- CaPd2As2, (100) film, about 9 Å thick (on the ordered crystal's own axes): DFT-LDA (remark: doubtful) mean density of states in a window of roughly ±0.2 eV centred on EF 0.435 states/eV per atom
- Pt3Ag2 (C2/m), (001) surface, 4.5 Å film: r2SCAN meta-GGA mean density of states in a window of roughly ±0.2 eV centred on EF 0.827 states/eV per atom
- RuMo(11-20) slab (P-6m2), t_film = 5.5 Å: GGA-PBEsol mean density of states in a window of roughly ±0.2 eV centred on EF 1.157 states/eV per atom
- BaSr, (010) film, about 13 Å thick ({110} on the underlying cubic axes), with La for the outermost Ba: GGA-PBEsol mean density of states in a window of roughly ±0.2 eV centred on EF 1.598 states/eV per atom